Crystal & Case & Theory & Remark & Initial-state part of the Fe 2p3/2 shift (relative to Fe bonded to 5 C in gaseous Fe(CO)5) [eV] \\
\hline
β-Si3N4(0001) with 6.0 NH2 and 6.0 NH per nm² & Fe atom (in C4FeO4; bonded to 4 C, and to N of the surface) of the adsorbed product of the step Fe(CO)5 → Fe(CO)4* + CO, coverage 0.67 per nm² & r²SCAN ΔSCF on r²SCAN+rVV10 geometries & not checked against measurements; the product may have lower forms; less sure for a transition metal in a compound & -2.04 \\